Relaxed structures from a DFT study of these cases:
- an O vacancy with added 2 H near the interface of amorphous HfO2 on amorphous SiO2
- an O vacancy near the interface of amorphous HfO2 on amorphous SiO2

They can include metastable forms and reference structures, such as a clean host or a free molecule. Learned potentials proposed many of the starting structures, and made any amorphous part.

A periodic cell (H2Hf40O149Si35, charge +4), relaxed in r2SCAN:
226
Lattice="11 0 0 0 11 0 0 0 24.3671" pbc="T T T"
O 7.016 3.686 0.098
Hf 8.019 7.345 0.105
Si 7.993 2.38 0.164
Hf 3.272 10.696 0.226
O 0.792 8.624 0.513
O 1.165 3.253 0.621
O 6.999 1.267 0.92
Hf 4.331 7.555 0.879
O 9.288 2.791 1.099
Hf 10.573 4.615 1.118
O 6.236 8.028 1.214
Hf 10.762 10.23 1.264
O 1.578 0.177 1.355
O 9.037 8.703 1.394
Hf 7.25 10.062 1.443
O 8.706 5.824 1.48
O 3.95 0.844 1.886
O 3.441 9.239 1.858
O 9.035 0.135 1.989
Hf 2.195 2.036 2.073
O 0.621 5.826 2.328
Hf 5.655 1.935 2.529
O 4.147 3.337 2.523
O 3.434 6.677 2.481
O 0.22 1.501 2.995
O 7.363 2.965 2.995
O 0.187 9.056 2.983
O 5.846 10.865 2.954
Hf 9.234 1.864 3.112
Hf 7.891 4.953 3.159
Hf 1.633 7.581 3.234
O 9.787 4.087 3.254
O 7.508 9.089 3.257
Hf 9.327 8.238 3.42
O 1.499 3.405 3.546
Hf 3.685 10.403 3.494
O 5.974 5.458 3.626
Hf 4.011 5.069 3.659
O 2.61 1.013 3.994
O 8.317 6.611 4.314
O 8.165 0.553 4.39
Hf 0.319 4.974 4.35
O 10.892 7.074 4.45
O 2.773 8.738 4.468
O 2.169 5.942 4.598
O 5.618 1.923 4.736
Hf 6.712 10.055 4.778
H 6.405 2.481 4.899
Hf 1.121 1.894 5.065
O 9.985 2.253 5.234
O 4.727 10.23 5.185
O 3.857 3.878 5.329
O 9.229 9.068 5.318
O 7.591 4.345 5.486
O 6.171 8.188 5.478
O 4.49 6.302 5.558
Hf 6.56 6.204 5.683
O 0.309 0.087 5.772
O 1.276 3.86 5.846
Hf 9.244 0.261 6.076
O 10.138 5.238 6.057
Hf 4.148 8.414 6.134
Hf 9.857 7.272 6.269
Hf 4.399 2.277 6.485
Hf 9.034 3.546 6.632
Hf 2.799 5.221 6.584
H 7.43 10.491 6.568
O 2.433 1.655 6.689
O 8.046 6.777 7.046
O 8.213 1.711 7.091
O 0.498 8.03 7.126
O 2.788 9.801 7.345
O 3.196 7.069 7.449
Hf 0.816 10.051 7.408
O 5.041 0.58 7.482
O 5.883 3.003 7.674
O 9.724 10.355 7.825
O 10.998 3.104 7.905
O 3.434 3.723 7.931
O 5.11 8.816 7.894
O 1.29 5.514 7.994
O 5.831 5.827 8.102
Hf 6.717 1.204 8.458
O 8.771 4.235 8.534
Hf 1.828 2.277 8.577
O 0.828 0.547 8.785
Hf 1.72 7.405 8.818
Hf 4.066 10.365 8.939
Hf 7.802 6.105 8.97
O 9.829 6.551 9.146
Hf 10.826 4.683 9.219
Hf 5.091 4.138 9.306
Hf 4.929 7.423 9.335
O 3.409 1.329 9.447
O 0.473 8.969 9.509
O 3.208 8.543 9.644
O 6.137 10.541 9.612
O 8.478 1.33 9.697
O 6.97 7.705 9.755
Hf 10.017 10.954 9.804
O 3.777 5.848 9.919
O 6.007 2.31 10.094
O 1.368 3.544 10.249
O 6.851 4.758 10.259
O 1.054 6.261 10.463
Hf 8.001 3.099 10.69
O 9.085 9.346 10.658
Hf 10.414 7.737 10.842
O 9.879 3.82 10.924
O 3.971 3.684 11.031
Hf 7.07 9.4 11.041
O 3.904 10.622 11.236
O 10.811 0.949 11.252
O 5.137 8.372 11.257
Hf 4.172 1.697 11.429
Hf 2.592 5.116 11.502
O 8.937 6.682 11.754
Hf 0.274 2.682 11.949
O 7.4 10.98 12.139
Si 4.19 9.337 12.188
O 2.361 1.919 12.344
O 7.856 2.534 12.517
O 0.379 7.852 12.517
O 5.443 1.595 12.89
O 7.274 8.228 12.941
O 1.102 4.39 12.993
O 3.514 5.968 13
O 2.935 8.73 12.99
Si 7.017 1.242 13.069
Si 8.393 7.037 13.223
O 5.258 9.765 13.368
O 0.353 1.99 13.83
Si 1.869 1.459 13.867
O 7.718 5.808 14.013
O 1.968 10.887 13.969
Si 0.072 7.612 14.085
Si 6.197 8.695 14.14
O 9.717 4.204 14.248
O 9.462 7.748 14.211
Si 4.358 6.073 14.375
O 5.398 7.336 14.413
Si 2.294 9.378 14.352
Si 0.307 4.604 14.464
O 7.426 0.939 14.594
O 5.089 4.635 14.578
O 0.502 6.185 14.669
O 2.856 2.161 14.905
O 0.936 8.705 14.88
Si 8.424 4.788 15.074
O 7.093 9.397 15.279
O 3.374 9.324 15.546
O 7.266 3.817 15.686
O 3.507 6.317 15.75
Si 7.697 10.865 15.75
O 0.747 3.915 15.851
Si 5.656 3.922 15.93
O 9.252 10.928 16.222
O 5.011 2.47 16.255
O 9.074 5.57 16.33
Si 3.467 2.014 16.398
O 0.372 1.436 16.847
O 3.216 0.528 16.949
Si 3.395 9.941 17.038
O 6.873 0.265 17.075
Si 0.953 2.951 17.138
O 5.125 4.832 17.195
Si 4.247 6.21 17.194
Si 10.064 0.652 17.437
O 2.56 2.939 17.369
O 5.421 7.319 17.425
O 4.839 9.737 17.666
Si 8.963 5.722 17.927
O 2.393 9.117 17.996
O 9.207 1.787 18.244
Si 6.207 10.347 18.201
O 7.657 6.521 18.327
O 3.179 6.541 18.358
O 0.227 3.453 18.499
O 10.238 6.545 18.459
Si 6.491 7.524 18.642
O 7.072 9.03 18.582
O 10.409 10.548 18.577
O 8.767 4.307 18.66
Si 9.737 3.094 19.052
Si 2.612 7.91 19.063
O 5.957 0.237 19.502
O 1.226 7.572 19.745
Si 10.677 7.211 19.855
O 5.873 7.138 20.086
Si 9.897 10.186 20.076
O 3.625 8.401 20.247
O 9.873 8.576 20.211
O 8.429 10.771 20.409
Si 7.019 0.509 20.671
O 9.672 2.901 20.674
O 7.202 2.096 20.794
O 10.448 6.138 21.062
Si 4.699 7.553 21.12
O 10.921 10.866 21.147
Si 8.352 2.866 21.615
O 3.921 6.267 21.726
O 7.793 4.327 22.023
O 6.345 10.969 22.032
O 5.397 8.477 22.285
Si 0.414 0.305 22.605
O 0.961 1.847 22.631
Si 10.649 6.548 22.615
O 1.027 7.466 22.565
O 5.175 4.19 22.68
O 2.564 4.082 22.811
Si 3.85 5.111 22.876
O 8.55 2.059 23.04
Si 6.117 9.736 23.003
O 1.721 10.258 22.971
Si 6.658 4.613 23.148
O 9.416 7.423 23.135
Si 1.927 2.788 23.545
Si 1.594 8.623 23.495
O 6.73 6.146 23.586
O 10.767 5.314 23.682
O 3.184 8.579 23.836
O 7.494 9.347 23.794
O 10.415 10.974 23.811
O 3.017 1.77 24.209
O 3.905 5.874 24.299
O 5.248 10.282 24.294

A periodic cell (H2Hf40O149Si35), relaxed in r2SCAN:
226
Lattice="11 0 0 0 11 0 0 0 24.3671" pbc="T T T"
O 7.034 3.671 0.053
Hf 8.018 7.344 0.115
Si 8.011 2.368 0.166
Hf 3.266 10.759 0.274
O 0.772 8.667 0.467
O 1.197 3.304 0.587
O 7.068 1.225 0.903
Hf 4.3 7.598 0.934
O 9.31 2.799 1.07
Hf 10.591 4.649 1.178
O 6.221 8.019 1.191
O 1.539 0.275 1.303
Hf 10.795 10.266 1.25
O 8.698 5.843 1.447
O 9.04 8.714 1.361
Hf 7.269 10.09 1.436
O 3.94 0.879 1.896
O 3.403 9.288 1.894
O 9.092 0.129 2.027
Hf 2.227 2.153 2.112
O 0.61 5.933 2.294
O 4.231 3.354 2.455
O 3.42 6.69 2.505
Hf 5.662 1.927 2.675
O 7.381 2.983 2.948
O 5.822 10.77 2.874
O 0.231 1.772 2.971
O 0.207 9.098 2.958
Hf 9.247 1.902 3.09
O 9.793 4.151 3.233
Hf 7.89 4.953 3.166
O 7.532 9.111 3.237
Hf 1.633 7.583 3.3
O 1.837 3.694 3.438
Hf 9.347 8.271 3.381
Hf 3.637 10.488 3.54
O 5.949 5.458 3.609
Hf 3.929 4.997 3.651
O 2.49 1.06 3.941
O 8.324 6.679 4.271
O 8.072 0.587 4.373
Hf 0.44 4.991 4.374
O 10.88 7.148 4.468
O 2.736 8.802 4.515
O 5.333 1.678 4.606
O 2.258 6.042 4.702
Hf 6.671 10.104 4.726
Hf 1.032 2.134 4.997
O 9.88 2.05 5.187
O 4.701 10.198 5.195
O 9.203 9.161 5.275
O 4.039 3.947 5.38
O 7.738 4.439 5.38
O 6.216 8.233 5.458
Hf 6.582 6.255 5.592
O 4.55 6.378 5.608
O 0.336 0.115 5.653
Hf 9.276 0.184 5.965
O 1.479 3.892 5.958
Hf 4.171 8.397 6.132
O 10.277 5.392 6.235
Hf 9.878 7.345 6.246
Hf 4.461 2.203 6.327
Hf 9.272 3.665 6.385
O 2.484 1.606 6.625
Hf 2.83 5.22 6.607
H 7.372 10.601 6.591
O 8.046 6.818 7.022
O 8.411 1.743 7.216
O 0.488 8.12 7.17
Hf 0.909 10.155 7.245
O 2.838 9.762 7.348
O 5.013 0.524 7.496
O 3.197 7.093 7.507
O 5.924 2.902 7.627
O 9.813 10.381 7.773
O 0.005 2.998 7.95
O 5.136 8.781 7.909
O 3.472 3.702 7.984
H 8.917 1.722 8.069
O 1.322 5.536 8.101
O 5.813 5.764 8.126
Hf 6.671 1.12 8.424
Hf 1.887 2.295 8.443
O 8.82 4.231 8.388
O 0.941 0.486 8.743
Hf 1.691 7.445 8.823
Hf 7.813 6.015 8.883
Hf 4.045 10.331 8.946
Hf 10.817 4.626 9.146
Hf 5.11 4.061 9.263
O 9.798 6.491 9.265
Hf 4.932 7.373 9.32
O 3.405 1.292 9.462
O 8.523 1.231 9.629
O 0.434 8.973 9.647
O 6.13 10.481 9.626
O 3.209 8.522 9.681
O 6.971 7.593 9.793
Hf 10.172 10.759 9.773
O 3.821 5.801 9.95
O 6.015 2.215 10.071
O 1.397 3.548 10.242
O 6.92 4.645 10.209
O 1.101 6.327 10.547
Hf 8.028 2.988 10.64
O 9.069 9.255 10.66
O 9.876 3.758 10.875
Hf 10.42 7.652 10.928
O 4.003 3.64 11.029
Hf 7.075 9.327 11.017
O 10.794 0.907 11.196
O 5.142 8.322 11.286
O 3.893 10.58 11.252
Hf 4.16 1.663 11.397
Hf 2.59 5.084 11.445
Hf 0.298 2.64 11.863
O 9.009 6.629 11.964
O 7.381 10.904 12.144
Si 4.187 9.297 12.189
O 2.353 1.86 12.331
O 7.853 2.461 12.481
O 0.328 7.989 12.616
O 5.433 1.552 12.874
O 1.046 4.363 12.95
Si 7 1.185 13.041
O 3.481 5.92 12.999
O 7.277 8.213 13.001
O 2.933 8.7 13.012
Si 8.41 7.063 13.374
O 5.232 9.744 13.386
Si 1.814 1.416 13.838
O 0.314 1.967 13.767
O 1.877 10.838 13.978
O 9.647 4.168 14.239
O 7.704 5.872 14.201
Si 0.056 7.636 14.158
Si 6.161 8.675 14.156
Si 0.245 4.571 14.398
Si 4.318 6.045 14.366
O 5.352 7.316 14.413
O 9.453 7.814 14.372
Si 2.299 9.354 14.37
O 7.401 0.906 14.581
O 5.066 4.614 14.587
O 0.426 6.152 14.623
O 2.801 2.115 14.885
O 1.007 8.626 14.997
Si 8.41 4.747 15.141
O 7.035 9.382 15.319
O 3.419 9.368 15.533
O 7.223 3.791 15.731
O 3.463 6.289 15.74
O 0.717 3.9 15.789
Si 7.663 10.853 15.753
Si 5.605 3.902 15.949
O 9.223 10.921 16.219
O 4.947 2.446 16.255
Si 3.396 1.998 16.382
O 9.153 5.412 16.41
O 0.315 1.455 16.829
O 3.092 0.529 16.956
Si 3.373 9.954 17.038
O 6.87 0.279 17.086
Si 0.899 2.972 17.093
O 5.074 4.817 17.199
Si 4.195 6.193 17.193
O 2.504 2.953 17.343
Si 10.017 0.67 17.43
O 5.294 7.354 17.449
O 4.791 9.839 17.713
O 2.38 9.065 17.948
Si 8.93 5.716 17.972
O 9.161 1.821 18.22
O 7.598 6.541 18.168
Si 6.186 10.37 18.211
O 3.082 6.459 18.339
O 0.162 3.497 18.445
O 10.18 6.569 18.506
Si 6.433 7.514 18.589
O 7.021 9.026 18.568
O 10.378 10.58 18.576
O 8.71 4.345 18.788
Si 2.595 7.865 19.027
Si 9.699 3.112 19.055
O 5.973 0.262 19.517
O 1.208 7.597 19.738
Si 10.665 7.232 19.888
O 5.9 7.096 20.065
Si 9.905 10.214 20.088
O 3.645 8.363 20.173
O 9.876 8.608 20.233
O 8.432 10.781 20.424
Si 7.028 0.525 20.692
O 9.698 2.867 20.669
O 7.221 2.113 20.785
O 10.452 6.16 21.09
Si 4.719 7.549 21.081
O 10.941 10.915 21.124
Si 8.379 2.864 21.619
O 3.932 6.283 21.71
O 6.346 0 22.046
O 7.819 4.329 21.993
O 5.398 8.521 22.209
Si 0.428 0.335 22.601
O 0.975 1.877 22.616
O 1.039 7.497 22.552
O 5.194 4.216 22.655
Si 10.659 6.574 22.651
O 2.59 4.112 22.789
Si 3.873 5.141 22.879
O 1.731 10.286 22.935
O 8.569 2.053 23.027
Si 6.102 9.748 23.002
Si 6.684 4.616 23.128
O 9.418 7.456 23.134
Si 1.952 2.815 23.54
O 6.762 6.152 23.529
Si 1.608 8.661 23.48
O 10.782 5.345 23.701
O 3.186 8.605 23.848
O 7.477 9.347 23.773
O 10.403 10.991 23.773
O 3.067 1.796 24.139
O 3.934 5.919 24.289
O 5.224 10.287 24.272

A periodic cell (H2Hf40O149Si35, charge +3, net moment 1 μB), relaxed in r2SCAN:
226
Lattice="11 0 0 0 11 0 0 0 24.3671" pbc="T T T"
Hf 8.012 7.458 0
Si 8.15 2.426 0.214
O 7.211 3.765 0.171
Hf 3.315 10.746 0.277
O 1.393 3.084 0.46
O 0.961 8.7 0.565
Hf 4.382 7.605 0.912
O 7.19 1.283 0.967
O 9.489 2.841 1.108
O 9.173 8.859 1.141
O 6.269 8.139 1.215
Hf 10.836 10.301 1.22
O 1.599 0.367 1.341
Hf 0.064 4.461 1.257
Hf 7.36 10.113 1.431
O 8.506 6.29 1.732
O 4.022 0.887 1.946
O 3.431 9.292 1.996
O 9.231 0.243 2.131
Hf 2.292 2.171 2.168
O 0.293 6.278 2.315
O 4.217 3.333 2.503
O 3.407 6.74 2.469
Hf 5.715 1.941 2.667
O 1.656 4.138 2.762
Hf 9.494 7.787 2.911
O 0.159 9.102 2.929
O 5.946 10.673 2.942
O 7.447 3.009 3.005
Hf 9.323 2.005 3.093
O 7.88 9.029 3.147
O 0.377 1.906 3.156
O 9.814 4.212 3.196
Hf 7.816 5.036 3.224
Hf 1.686 7.773 3.209
Hf 3.855 5.059 3.573
Hf 3.84 10.505 3.58
O 5.889 5.424 3.676
O 2.598 1.081 4.052
Hf 0.302 5.137 4.298
O 7.906 0.698 4.418
O 8.399 6.619 4.38
O 10.9 7.24 4.506
O 2.79 8.861 4.542
O 5.349 1.726 4.612
O 2.127 6.07 4.589
Hf 6.9 9.659 4.728
H 7.199 1.291 4.763
Hf 1.018 1.795 5.155
O 9.875 2.153 5.242
O 3.782 3.874 5.258
O 4.896 10.099 5.283
O 6.1 7.952 5.431
O 1.222 3.791 5.52
O 7.584 4.327 5.497
O 4.364 6.217 5.618
O 8.857 9.183 5.553
O 0.209 0.013 5.839
Hf 6.412 6.006 5.839
O 10.101 5.249 6.026
Hf 9.136 0.208 6.148
Hf 9.663 7.329 6.132
Hf 4.073 8.288 6.117
Hf 4.358 2.288 6.302
Hf 2.655 5.16 6.537
Hf 9.064 3.539 6.613
H 5.058 10.817 6.565
O 2.419 1.633 6.7
O 8.085 1.68 7.085
O 7.96 6.704 7.074
O 0.299 8.015 7.161
O 4.99 0.449 7.354
O 3.061 7.013 7.443
O 2.684 9.766 7.389
Hf 0.713 9.993 7.495
O 5.742 2.894 7.661
O 10.972 3.023 7.912
O 3.333 3.74 7.908
O 5.012 8.752 7.886
O 9.618 10.438 7.909
O 1.167 5.468 7.972
O 5.763 5.755 8.041
Hf 6.666 1.181 8.503
O 8.725 4.182 8.518
Hf 1.789 2.227 8.584
Hf 1.582 7.34 8.788
O 0.798 0.497 8.874
Hf 7.772 6.059 8.979
Hf 3.943 10.255 8.993
Hf 10.77 4.596 9.227
Hf 4.993 4.068 9.283
O 9.757 6.459 9.277
Hf 4.858 7.349 9.339
O 3.438 1.265 9.403
O 0.381 8.943 9.538
O 6.035 10.499 9.6
O 8.395 1.31 9.702
O 3.118 8.45 9.652
O 6.893 7.648 9.757
O 3.758 5.772 9.929
Hf 9.944 10.908 9.889
O 5.954 2.287 10.103
O 6.772 4.722 10.226
O 1.313 3.484 10.258
O 1.028 6.229 10.485
Hf 7.94 3.086 10.699
O 9.006 9.272 10.687
O 9.821 3.774 10.944
Hf 10.369 7.679 10.915
O 3.895 3.612 11.018
Hf 6.992 9.346 11.061
O 5.062 8.319 11.249
O 3.79 10.546 11.239
O 10.685 0.918 11.329
Hf 4.102 1.634 11.424
Hf 2.537 5.069 11.521
O 8.937 6.638 11.884
Hf 0.219 2.646 11.995
O 7.362 10.97 12.078
Si 4.129 9.278 12.204
O 2.296 1.859 12.337
O 7.767 2.525 12.519
O 0.351 7.889 12.566
O 5.379 1.526 12.868
Si 6.962 1.204 13.045
O 1.053 4.368 12.99
O 3.478 5.906 13.007
O 7.253 8.212 12.968
O 2.921 8.665 13.059
Si 8.386 7.05 13.333
O 5.248 9.74 13.319
Si 1.835 1.417 13.887
O 0.318 1.935 13.851
O 1.991 10.847 13.997
Si 0.061 7.63 14.136
O 9.67 4.189 14.24
O 7.71 5.859 14.17
Si 6.15 8.672 14.151
O 9.454 7.807 14.289
Si 4.32 6.035 14.389
O 5.339 7.318 14.378
Si 2.316 9.348 14.427
Si 0.258 4.593 14.467
O 7.399 0.886 14.551
O 5.076 4.612 14.592
O 0.457 6.172 14.664
O 2.829 2.164 14.884
O 0.957 8.677 14.956
Si 8.418 4.757 15.15
O 7.031 9.378 15.293
O 3.424 9.3 15.595
O 7.238 3.795 15.726
O 0.721 3.88 15.826
O 3.48 6.295 15.76
Si 7.646 10.852 15.751
Si 5.621 3.909 15.966
O 9.192 10.923 16.239
O 4.966 2.454 16.263
Si 3.42 2 16.389
O 9.157 5.434 16.412
O 3.119 0.509 16.899
O 0.313 1.414 16.869
O 6.787 0.293 17.029
Si 0.907 2.932 17.127
Si 3.377 9.941 17.091
O 5.098 4.83 17.209
Si 4.232 6.215 17.212
O 2.511 2.919 17.364
O 5.355 7.363 17.427
Si 10.012 0.622 17.467
O 4.764 9.838 17.835
Si 8.952 5.684 17.996
O 2.364 9.079 18.006
O 7.66 6.564 18.215
Si 6.192 10.395 18.212
O 9.177 1.76 18.297
O 3.136 6.495 18.367
O 0.169 3.475 18.462
O 7.071 9.067 18.518
O 10.232 6.46 18.578
Si 6.488 7.553 18.574
O 10.335 10.479 18.576
O 8.697 4.291 18.767
Si 9.713 3.086 19.075
Si 2.609 7.874 19.077
O 6.059 0.316 19.506
O 1.23 7.578 19.798
Si 10.704 7.151 19.948
O 5.949 7.177 20.061
Si 9.902 10.114 20.1
O 3.64 8.357 20.25
O 9.864 8.506 20.286
O 8.463 10.728 20.517
Si 7.082 0.541 20.708
O 9.766 2.893 20.7
O 7.305 2.122 20.84
Si 4.77 7.564 21.094
O -0.001 10.795 21.098
O 10.584 6.069 21.172
Si 8.46 2.882 21.655
O 4.073 6.25 21.744
O 6.32 0.057 22.044
O 7.911 4.348 22.062
O 5.432 8.536 22.25
Si 0.519 0.271 22.531
O 1.129 1.786 22.485
Si 10.818 6.449 22.728
O 1.165 7.409 22.663
O 2.727 4.05 22.76
O 5.302 4.162 22.771
Si 3.984 5.108 22.899
O 1.801 10.221 22.941
Si 6.103 9.808 22.993
O 8.663 2.088 23.083
Si 6.783 4.624 23.193
O 9.549 7.282 23.226
Si 2.156 2.667 23.39
Si 1.709 8.627 23.519
O 6.777 6.175 23.567
O 10.507 0.007 23.749
O 7.511 9.409 23.728
O 0.003 5.26 23.84
O 3.282 1.636 23.932
O 3.296 8.614 23.882
O 3.992 5.9 24.321
O 5.285 10.329 24.32

A periodic cell (H2Hf40O149Si35, charge +4), relaxed in r2SCAN:
226
Lattice="11 0 0 0 11 0 0 0 24.3671" pbc="T T T"
Si 8.168 2.423 0.174
O 7.206 3.745 0.165
Hf 3.309 10.736 0.266
O 1.387 3.1 0.452
O 0.96 8.702 0.589
O 7.235 1.267 0.929
Hf 4.372 7.577 0.881
O 9.515 2.847 1.069
O 9.175 8.868 1.106
Hf 0.078 4.482 1.228
O 6.251 8.141 1.182
Hf 10.828 10.304 1.25
O 1.607 0.354 1.369
Hf 7.35 10.102 1.374
O 8.493 6.257 1.707
O 4.041 0.878 1.928
O 3.426 9.271 1.984
Hf 2.33 2.187 2.127
O 9.22 0.238 2.257
O 0.287 6.3 2.296
O 4.24 3.316 2.487
O 3.424 6.729 2.467
Hf 5.743 1.928 2.63
O 1.707 4.171 2.752
Hf 9.52 7.721 2.842
O 0.142 9.092 2.93
O 5.992 10.686 2.879
Hf 9.396 2.064 3.035
O 7.491 2.953 3.042
O 0.424 1.958 3.132
O 7.855 8.93 3.072
O 9.836 4.236 3.166
Hf 1.687 7.775 3.157
Hf 7.803 5.024 3.252
Hf 3.833 10.508 3.543
Hf 3.828 5.029 3.575
O 5.885 5.384 3.688
O 2.616 1.097 4.048
Hf 0.306 5.144 4.3
O 8.423 6.627 4.354
O 10.874 7.251 4.499
O 2.726 8.866 4.523
O 5.359 1.704 4.581
O 2.104 6.077 4.582
Hf 6.879 9.518 4.615
O 7.581 0.452 4.87
H 6.797 1.081 4.921
Hf 1.048 1.793 5.137
O 4.903 9.998 5.146
O 9.831 2.102 5.184
O 3.795 3.839 5.286
O 1.21 3.784 5.514
O 7.607 4.33 5.489
O 4.314 6.213 5.549
O 6.08 7.887 5.511
O 8.683 9.221 5.682
O 0.227 0.017 5.847
Hf 6.352 5.935 5.895
O 10.1 5.252 6.035
Hf 4.015 8.297 6.018
Hf 9.195 0.202 6.149
Hf 9.659 7.298 6.131
Hf 4.391 2.183 6.314
Hf 2.678 5.144 6.529
Hf 9.062 3.516 6.627
O 2.413 1.626 6.711
O 8.139 1.649 7.144
O 7.94 6.685 7.064
O 0.313 8.018 7.132
O 3.138 7.016 7.45
O 2.746 9.736 7.364
O 5.039 0.515 7.457
Hf 0.762 9.986 7.519
O 5.765 2.979 7.621
O 5.138 8.755 7.838
H 6.082 8.932 7.753
O 10.942 3.049 7.897
O 3.311 3.74 7.942
O 9.636 10.418 7.903
O 1.177 5.487 7.952
O 5.732 5.771 8.04
Hf 6.629 1.265 8.51
O 8.701 4.21 8.506
Hf 1.767 2.266 8.588
O 0.777 0.525 8.849
Hf 1.633 7.337 8.771
Hf 7.77 6.087 8.984
Hf 4.011 10.406 8.954
Hf 10.759 4.63 9.219
O 9.753 6.491 9.25
Hf 4.966 4.091 9.274
Hf 4.832 7.352 9.446
O 3.372 1.302 9.462
O 0.461 8.928 9.503
O 3.213 8.524 9.585
O 6.092 10.488 9.564
O 8.394 1.379 9.748
O 6.889 7.721 9.691
Hf 9.915 0.01 9.873
O 3.727 5.804 9.943
O 5.923 2.337 10.105
O 6.742 4.782 10.234
O 1.276 3.509 10.258
O 1.032 6.25 10.462
Hf 7.913 3.146 10.73
O 9.043 9.335 10.665
O 9.795 3.823 10.942
Hf 10.396 7.721 10.884
O 3.875 3.653 11.028
Hf 7.036 9.365 11.077
O 3.885 10.588 11.229
O 10.742 0.937 11.319
O 5.092 8.319 11.3
Hf 4.067 1.683 11.481
Hf 2.504 5.083 11.558
O 8.91 6.709 11.819
Hf 0.176 2.679 12.016
O 7.33 0.011 12.062
Si 4.166 9.324 12.222
O 2.266 1.901 12.359
O 7.767 2.552 12.538
O 0.363 7.867 12.545
O 5.374 1.577 12.898
O 1.055 4.386 12.998
O 3.469 5.949 13.005
O 7.261 8.254 12.974
O 2.919 8.727 13.027
Si 6.953 1.232 13.063
Si 8.387 7.071 13.297
O 5.258 9.776 13.36
Si 1.802 1.45 13.91
O 0.282 1.963 13.864
O 1.968 10.883 13.999
O 7.714 5.86 14.104
Si 0.069 7.635 14.122
O 9.678 4.208 14.219
Si 6.16 8.694 14.175
O 9.461 7.806 14.257
Si 4.321 6.062 14.388
O 5.352 7.335 14.376
Si 2.307 9.382 14.409
O 7.417 0.88 14.549
Si 0.259 4.612 14.485
O 5.066 4.632 14.574
O 0.472 6.189 14.67
O 2.805 2.201 14.891
O 0.95 8.702 14.925
Si 8.411 4.777 15.117
O 7.054 9.382 15.315
O 3.414 9.32 15.573
O 7.232 3.815 15.693
O 0.717 3.897 15.837
O 3.477 6.319 15.753
Si 7.672 10.861 15.762
Si 5.616 3.926 15.946
O 4.967 2.467 16.24
O 9.221 10.933 16.235
Si 3.42 2.02 16.389
O 9.144 5.471 16.373
O 3.109 0.526 16.881
O 0.332 1.431 16.876
O 6.82 0.314 17.038
Si 0.919 2.95 17.14
Si 3.375 9.959 17.07
O 5.096 4.845 17.191
Si 4.223 6.226 17.209
O 2.524 2.942 17.372
O 5.338 7.378 17.435
Si 10.028 0.639 17.47
O 4.775 9.86 17.784
Si 8.948 5.71 17.962
O 2.372 9.091 17.989
O 7.658 6.59 18.188
Si 6.191 10.414 18.203
O 9.183 1.781 18.281
O 3.116 6.496 18.357
O 0.176 3.498 18.466
O 10.232 6.48 18.546
O 7.058 9.083 18.528
Si 6.482 7.566 18.57
O 10.345 10.503 18.588
O 8.695 4.313 18.726
Si 9.71 3.113 19.052
Si 2.601 7.884 19.059
O 6.03 0.334 19.495
O 1.218 7.612 19.784
Si 10.695 7.169 19.92
O 5.954 7.172 20.058
Si 9.882 10.123 20.097
O 3.639 8.356 20.231
O 9.84 8.513 20.27
O 8.442 10.745 20.497
Si 7.061 0.557 20.689
O 9.751 2.926 20.678
O 7.286 2.138 20.829
O 10.582 6.078 21.141
Si 4.762 7.556 21.075
O 10.958 10.785 21.133
Si 8.448 2.902 21.627
O 4.068 6.24 21.725
O 6.304 0.062 22.027
O 7.891 4.36 22.061
O 5.409 8.527 22.243
O 1.108 1.785 22.489
Si 0.486 0.277 22.552
O 2.708 4.04 22.728
Si 10.803 6.452 22.696
O 1.135 7.431 22.659
O 5.281 4.143 22.774
Si 3.965 5.096 22.873
O 8.682 2.099 23.047
Si 6.087 9.806 22.963
O 1.774 10.231 22.966
Si 6.76 4.611 23.192
O 9.518 7.256 23.202
Si 2.139 2.671 23.377
Si 1.688 8.633 23.527
O 6.734 6.159 23.583
O 7.498 9.396 23.692
O 10.489 0.032 23.793
O 0.007 5.27 23.818
O 3.279 8.613 23.875
O 3.254 1.65 23.968
O 3.948 5.883 24.3
Hf 7.988 7.443 24.341
O 5.282 10.334 24.3
